Simulation summary

LDA run on CsNa2I3 (space group P-3m1) finished: mean atomic volume = 36 Å³/atom
r²SCAN0 run on strontium hexafluorozirconate (space group Fm-3m) finished: theoretical energy band gap = 10.6 eV
r2SCAN run on InIrZrMg (space group F-43m) finished: lattice constant a = 6.597 Å, density ρ = 9.774 g/cm³, avg. NN distance r_NN = 2.857 Å
LDA run on Ga2In5AsSb6 (space group R3m) finished: theoretical energy band gap = 0.0 eV
HSE06 run on MoTiZr (space group P3m1) finished: mean atomic volume = 18 Å³/atom
HSE06 run on tungsten digermanide (space group I4/mmm) finished: mean atomic volume = 15 Å³/atom
PBEsol run on cubic perovskite NbBaO3 finished: near-Fermi-level density of states (DOS, window half-width ≈ 0.2 eV) = 0.241 states/eV per atom
PBEsol run on AlIn2NAs2 (space group I-4m2), (001) in-plane biaxial strain of +1%, no out-of-plane cell relaxation finished: E_strain = 2.226 meV atom⁻¹, ⟨σ_∥⟩ (tension positive) = 1.701 GPa
HSE03 run on La4CuZn (space group P4/mmm) (remark: doubtful) finished: near-Fermi-level density of states (DOS, window half-width ≈ 0.2 eV) = 0.907 states/eV per atom
r2SCAN run on Au4Ge4Bi3Sb (space group P3m1) finished: theoretical energy band gap = 0.0 eV
optB88-vdW run on Zr3Pt3GeSi2 (space group Imm2) finished: orientationally averaged effective hole mass (harmonic average) = 0.475 mₑ
LDA run on LaY2Al9 (space group R-3m) finished: formation enthalpy = -0.4 eV atom⁻¹
r2SCAN run on ordered Mg0.5Zn0.5S (space group Pmmn) finished: density ρ = 3.784 g/cm³, avg. NN distance r_NN = 2.540 Å, lattice constant a = 3.629 Å, unit-cell parameter b = 5.133 Å, length of lattice vector c = 7.247 Å, average Zn-site bond length (6 nearest neighbors) = 2.546 Å
PBEsol run on LiRhF4 (space group Cmmm), +2.4% uniaxial strain along [010], other dimensions held finished: E_strain = 0.657 meV atom⁻¹, uniaxial stress (+ tensile, − compressive) = 0.705 GPa
PBEsol run on Ga3AlPAs3 (space group Pmm2), +3% biaxial strain in the (001) plane finished: lowest optical phonon frequency at Γ (imaginary shown as negative) = 68.70 1/cm
SevenNet-0 (machine-learned potential) run on Al5P3AsSb (space group R3m) finished: formation enthalpy = -0.5 eV atom⁻¹
WC run on KLiS (space group P-6m2) finished: conduction-band effective mass = 0.34 mₑ
HSE06 run on CaBiO2I (space group I4mm) finished: mean atomic volume = 22 Å³/atom
r2SCAN run on IrTa2 (space group I4/mmm) finished: basal-plane resistivity scaling figure of merit (ρ_0λ) = 6.251 10⁻¹⁶ Ω m², c-axis resistivity scaling figure of merit (ρ_0λ) = 8.627 10⁻¹⁶ Ω m²
PBEsol run on Ga4Ba2Te5Se3 (space group Pm) finished: v_L (polycrystal) = 2.887 km s⁻¹, shear sound speed (polycrystalline) = 1.626 km s⁻¹, θ_D from elastic constants = 170.0 K
PBEsol+SOC run on ZnIrCo2 (space group P4/mmm) finished: theoretical energy band gap = 0.0 eV
rigid-ion Morse (force field) run on Zn3SrBa2O6 (space group C2) finished: mean atomic volume = 16 Å³/atom
EAM (force field) run on Ni2WTa3 (space group Fmm2) finished: polycrystalline shear modulus in the Voigt-Reuss-Hill approximation = 72.86 GPa, Young's modulus (Voigt–Reuss–Hill average) = 194.5 GPa, ω_max(Γ) of the simulation cell = 310.8 1/cm, alloy formation enthalpy from the I4/mcm parent compounds W2Ni and Ta2Ni = -14.78 meV atom⁻¹, ν_VRH = 0.335, v_L (polycrystal) = 4.347 km s⁻¹
r²SCAN+D3(BJ) run on Ti2ZrS3Se3 (space group P3m1) finished: near-Fermi-level density of states (DOS, window half-width ≈ 0.2 eV) = 0.135 states/eV per atom
PET-OMat-S (machine-learned potential) run on TaTi2Mo9 (space group Immm) finished: shear sound speed (polycrystalline) = 2.799 km s⁻¹, θ_D from elastic constants = 371.8 K
r²SCAN-L run on Co2Fe3Zr (space group Imm2) finished: near-Fermi-level density of states (DOS, window half-width ≈ 0.4 eV) = 0.932 states/eV per atom, spin polarisation near the Fermi level = -59.91 %, maximum site-projected spin moment = 2.892 μ_B
rev-vdW-DF2 run on Al3NiTa2 (space group P6_3/mmc) finished: formation enthalpy = -0.5 eV atom⁻¹
HSE06 run on NiCoB2 (space group Amm2) finished: formation enthalpy = -0.1 eV atom⁻¹
HSE12s+SOC run on Zr3SSe3Te2 (space group P3m1) finished: near-Fermi-level density of states (DOS, window half-width ≈ 0.2 eV) = 0.149 states/eV per atom
SevenNet-l3i5 (machine-learned potential) run on Al2GaPt (space group Cmcm) finished: mean atomic volume = 17 Å³/atom
r2SCAN run on ordered Ba0.5Sr0.25Ca0.25 (space group Pmmm) finished: dimensionless electron–phonon coupling λ_el-ph = 0.315, electronic MFP λ_e (T = 300 K) = 7.684 nm
PBEsol+DMFT run on BaNb2F6 (space group P-31m) finished: largest long-lived d-shell local moment in the paramagnetic state = 0.045 μ_B, max. d-shell μ_inst = 1.478 μ_B